First-principles data

r²SCAN predicts that CsAg₃S₂(100) (space group C2/m) (7.3 Å thin film) has an E_vac − E_CBM of 2.88 eV.

rVV10 predicts that Ge₄SOSeTe (space group Pm) has a V/N of 24.1 Å³/atom.

GGA-PBE predicts that Nb₂CN(110) (space group P4/mmm) (6.6 Å thin film) has a density of states within about 0.2 eV of the Fermi energy of 0.530 states/eV per atom.

HSE06 predicts that B4 magnesium monoxide(112̄0) (6.6 Å thin film) has an E_vac − E_CBM of 2.15 eV. Measurements on MgO (Fm-3m) find an electron affinity of 1 eV.

PBE+D3(BJ) predicts that a two-dimensional crystal of LiBiBr₄ (space group C2/m) (1 layer thick) has an E_vac − E_CBM of 4.44 eV.

GGA-PBE gives carbon replacing nitrogen (C_N) (next to 3 Al and 3 In) in ScInAl₂N₄ (space group R3m) (1 of 16 replaced) (remark: doubtful: the moment doesn't fit the electron count, so bands are partly filled on this k-mesh) a net μ_spin per cell of 0.694 μB and a largest on-site spin moment of 0.156 μB.

GGA-PBE gives RbYCdAs₂ (space group Cmc2₁) (remark: doubtful: it includes the strain energy of another functional's geometry) a formation enthalpy of -0.68 eV atom⁻¹.

r²SCAN predicts that TiBiRu2O6 (space group R3) has a crystallographic density Dx of 7.809 g/cm^3, a mean nearest-neighbour distance of 2.017 Å, a lattice constant a of 5.220 Å, a unit-cell parameter c of 15.00 Å, a Bi–neighbour distance averaged over the 6 closest atoms of 2.399 Å and a Ti–neighbour distance averaged over the 6 closest atoms of 2.000 Å.